First-principles data

## CdZnGe2AsP3 [P1], wavelength: 670, thickness: 2000, diameter: 20, bias: 3, gap: HSE06, bands: semilocal
a photodiode's simulation (drift-diffusion, with HSE06's gap and AMSET on r2SCAN's bands) results
photodiode 3 dB bandwidth: 24.75 GHz
quantum efficiency at a wavelength of 670 nm: 99 %
efficiency-bandwidth product: 24.57 GHz
photocurrent density at saturation: 3223.3 A/cm²

## 4H-Si
r2SCAN results
volumetric mass density: 2.31 g/cm3
energy relative to the most stable decomposition products: 4 meV atom⁻¹
cohesive energy per atom: 4.66 eV/atom
expt.: Si (Fd-3m): cohesive energy = 455.6 kJ/mol (298 K); Si (cubic, Fd-3m): density = 2.328 g/cm³ (300 K)

## wolframite-type ScNbO₄ [P2/c]
r2SCAN results
volume per atom: 11.6 A^3/atom

## RbSbF₄ [Ama2]
HSE06 results
theoretical E_g^dir: 5.94 eV

## BaPbHf₂(BO₃)₄ [R3̄]
r2SCAN results
volumetric mass density: 6.14 g/cm3
energy relative to the most stable decomposition products: 2 meV atom⁻¹
cohesive energy per atom: 6.79 eV/atom

## Cu₇Ge₂ [P6̄2m]
PBEsol results
total magnetic moment per atom: 0.00 μB/atom

## Li₅Ti₁₀VO₂₀ [I4̄]
r2SCAN results
volumetric mass density: 4.24 g/cm3
energy relative to the most stable decomposition products: 38 meV atom⁻¹
cohesive energy per atom: 6.21 eV/atom
density of states at the Fermi level: 0.09 per eV per atom

## MgCd3Te8 [R-3]
r2SCAN+rVV10 results
heat of formation: -0.41 eV/atom

## TiSn₃O₈ [Cmmm], temperature: 300, mass of: Ti, mass: 118.7
Boltzmann equation in r2SCAN, with Ti's mass set to 118.7 results
wave-like tunneling fraction of the lattice thermal conductivity at 300 K from the Boltzmann transport equation in r2SCAN with the mass of one element altered: 2.00 %
four-phonon contribution to the total scattering rate of heat-carrying phonons at 300 K with one element's mass modified (BTE, r2SCAN): 5.0 %
mean free path Λ_50 at which the normalized cumulative κ_lat reaches 0.5 (r²SCAN BTE, one element's mass modified, T = 300 K): 50.2 nm
r2SCAN phonon thermal conductivity in the a direction at 300 K from Boltzmann transport theory with one element's mass artificially altered: 20.42 W/(m K)
b-axis lattice thermal conductivity at 300 K (BTE, r2SCAN) with the atomic mass of one element changed: 20.13 W/(m K)
c-axis lattice thermal conductivity at 300 K from the Boltzmann transport equation in r2SCAN with the atomic mass of one element altered: 27.30 W/(m K)

## SrCaMg4BiSb3 [P3m1]
r2SCAN results
volume per atom: 29.8 A^3/atom

## MoOF₃ [Imm2], temperature: 300
Boltzmann equation in r2SCAN+U+rVV10 results
frequency-normalised mean phonon broadening at 300 K in r2SCAN+U with van der Waals interactions: 3.4 %
proportion of κ_lat due to intermode phonon tunnelling at 300 K (Boltzmann transport, r²SCAN+U): 4.95 %

## PbBi₃ [R3̄m]
r2SCAN+rVV10, from the Fermi surface results
mean intraband plasma frequency: 10.08 eV

## FeCoSi₂ [P2₁], (102̄) surface
r2SCAN results
surface energy σ: 2.26 J m-2

## Sc3Pt8In19 [P63/mmc], no spin
r2SCAN results
heat of formation: -0.58 eV/atom

## LuNbO3 [Ima2]
HSE06 results
theoretical E_g^dir: 2.24 eV
theoretical band gap with SOC: 2.20 eV

## TlBiS₄ [P4/nbm]
r2SCAN+rVV10 results
theoretical band gap: 0.51 eV

## ZnInSbTe [Pca2₁]
r2SCAN results
heat of formation: -0.38 eV/atom

## ZnSb₂ [P4₁2₁2], temperature: 600, bands: hse06, doping: 19
Boltzmann transport with scattering in proportion to the density of states (r2SCAN's bands fitted to HSE06's, with spin-orbit coupling) results
Seebeck coefficient at 600 K and an electron concentration of 10¹⁹ cm⁻³ (scattering rate proportional to the DOS): -380 uV/K
p-type Seebeck coefficient S (10¹⁹ cm⁻³, 600 K, DOS-proportional scattering): 281 uV/K

## Ba6SrBi3F8 [P4/mmm]
PBEsol results
modulus of rigidity: 20 GPa
Young's modulus E: 52 GPa

## LiIn2MoF6 [Fm-3m], wavelength: 193
HSE06 with independent particles results
absorption coefficient α at λ = 193 nm from the HSE06 band structure: 60.42 per μm
ε_∞ (HSE06-IPA): 3.51
Abbe number from the HSE06 band structure: 19.2

## Cs2Se2S [Pmc21], (111) surface
r2SCAN results
surface energy σ: 0.17 J m-2

## Ni7Cd6 [R-3m]
a learned potential, quasi-harmonic to first order, on a structure that the potential relaxed and DFT didn't results
average linear thermal expansion coefficient at 300 K (machine-learning potential): 16.1 ×10⁻⁶ K⁻¹
mean linear thermal expansion coefficient from 300 to 1000 K predicted by a machine-learning potential: 16.6 ×10⁻⁶ K⁻¹
thermodynamic Grüneisen parameter at 300 K computed with a machine-learned interatomic potential: 2.09
α_V K_T (300 K, ML potential): 5.68 MPa/K
linear thermal expansion coefficient along the a axis at 300 K from a machine-learning potential: 16.0 ×10⁻⁶ K⁻¹
coefficient of thermal expansion in the b direction at 300 K calculated with a machine learning interatomic potential: 16.0 ×10⁻⁶ K⁻¹

## MoO₃ [Cm]
HSE06 results
theoretical band gap: 2.87 eV
expt.: MoO3 (α, orthorhombic): band gap = 3.0 eV (bulk, approximate value)

## Co₄Al₂O₉ [P3̄c1], (0001) surface, spin polarization neglected
r2SCAN results
surface energy σ: 2.22 J m-2

## TmScRh₂Te₂ [I4̄2d]
r2SCAN+rVV10 results
heat of formation: -1.23 eV/atom

## Ta₅W₈Cu [P4/mmm]
r2SCAN results
modulus of rigidity: 114 GPa
Young's modulus E: 300 GPa

## Sr₄BeSi₃B₂O₁₄ [P1]
r2SCAN results
remark: without LO-TO splitting
maximum zone-center phonon frequency (no LO-TO splitting): 1132 cm-1

## ternary skutterudite Ge3Ir2Se3 [R-3], wavelength: 470, thickness: 500, diameter: 20, bias: 1.2, gap: HSE06, bands: semilocal
AMSET (on r2SCAN's bands) results
μ_n (photodiode): 75.3 cm2/V·s
mobility μ_p of holes in the photodiode material: 580.9 cm2/V·s

## Be₄B₆O₁₂S [R3c]
r2SCAN results
modulus of rigidity: 125 GPa
Young's modulus E: 311 GPa

## PrYTe₂ [R3̄m]
r2SCAN+rVV10 results
hyperbolic window width ΔE: 0.00 eV
chroma: 35
CIE 1976 lightness (L*): 55
a* (redness/greenness): 24
colour coordinate b*: 26
minimum plasma energy over polarizations: 4.80 eV

## Cs3Nb2SbO6F6 [P2/c]
r2SCAN results
modulus of rigidity: 46 GPa
Young's modulus E: 115 GPa

## Hf₃B₄Se [P6̄m2], (0001) surface
r2SCAN results
workfunction: 5.12 eV